Calculated properties

Within LDA on r2SCAN+rVV10 geometries, an m-Hf₀.₅Zr₀.₅O₂ (100) slab in vacuum (P21/c, 6 cation layers) (Hf and Zr in alternate planes, with 2 × (O replaced by NH) on each face per 27 Å² cell) (remark: not checked against measurements) is found to have a specific surface energy (mean of both faces, relative to the crystal and free NH3 and H2O at 0 K) of 2.78 J/m^2, an E_rel w.r.t. bulk monoclinic P21/c, NH₃(g) and H₂O(g) at 0 K of 794.6 meV per cation and a formation energy per NH replacing one O of the pristine slab, using NH₃ and producing H₂O (negative if favorable) of 0.742 eV.

Within LDA on r2SCAN+rVV10 geometries, a freestanding (100)-oriented antipolar Pbca HfO₂ thin film with a thickness of 5 cation layers (indexed on a 10.0 × 5.2 × 5.0 Å cell, bare) (remark: not checked against measurements) is found to have a specific surface energy (mean of both faces) of 2.32 J/m^2, an energy above the bulk monoclinic (P21/c) polymorph of 789.0 meV per cation, a polymorph energy of the bulk from which the slab was cut, measured from the monoclinic (P21/c) bulk of 28.9 meV per cation and an absolute difference in E_vac between the top and bottom surfaces of 0.20 eV.

a free-standing (111) film of 2 cation layers cut from monoclinic (P21/c) ZrO2 (with 4 H2O taken up on each face per 49 Å² cell) was studied in r2SCAN+rVV10 (remark: this method missed its lab check), where its specific surface energy (mean of both faces, relative to the crystal and free H2O at 0 K) equals -0.17 J/m^2 and its mean H₂O uptake energy per molecule, relative to the adsorbate-free film (negative if downhill) equals -1.306 eV.